At the rev-vdW-DF2 level, the band of the antisymmetric deformation of CH3 bonded to N (11 modes per cell) at the reacting site after the step Mg-O-H* + Hf(NMe2)4 → Mg-O-Hf(NMe2)3* + HNMe2 (earlier: MgCp2 binds at O-H and loses Cp as CpH, then H2O replaces the grafted group's Cp with OH, releasing CpH) on (101) surface of α-cristobalite SiO2 with 4.9 Q³ silanols/nm² (slab model with a cell area of 1.6 nm²) (remark: not checked against measurements; the product may have lower forms) shows an infrared intensity (per cell, field normal to the surface) of 25 km/mol.